DFT results

| Formula | Symmetry | System | Theory | H height above the topmost atom of the film [Å] | d_min(H_ads–Pt) [Å] |
|---|---|---|---|---|---|
| Pt | Fm-3m, #225 | freestanding 1.13 nm thick membrane with (111) surface orientation, made, slab of 5 atomic layers, ordered H adlayer (7.5 atoms/nm²) on the top surface | DFT (PBEsol) | 0.89 | 1.85 |